Calculated properties

Within r²SCAN+rVV10, mackinawite (FeS) in P4/nmm is found to have a formation enthalpy of -0.53 eV atom⁻¹. Measurements on FeS (α, P-62c) find a formation enthalpy of -100 kJ/mol (298 K). Within r²SCAN, Cu8Ag in I4/mmm is found to have a shear modulus of 52 GPa and a tensile modulus of 139 GPa.